Calculated properties

Task: estimate the rev-vdW-DF2 result for gaseous CdC14H28N2S4 in the saturated vapor over solid Cd2(C7H14NS2)4 (C7H14NS2 has SMILES CC(C)N(C(=S)[S-])C(C)C) (molecular crystal, SG P21/c, 2 f.u./primitive cell) (remark: this method missed its lab check on differences between like compounds; melting and decomposition are ignored; this method overstates metal-organics' vapor pressures, on average over tenfold; this functional's sublimation energies depend on the pseudopotentials).
Answer: mol. frac. at temp. where VP is 1 Torr 1